substitutional Zn at the Al site of the Σ5 (310)[001] symmetric tilt grain boundary in CsCl-type NiAl, substituting for Al 1.9 Å from the boundary plane, one solute atom per 0.78 nm² by r²SCAN (remark: not checked against measurements) => segregation energy relative to a substitutional site in bulk NiAl (negative = favorable segregation) 0.00 eV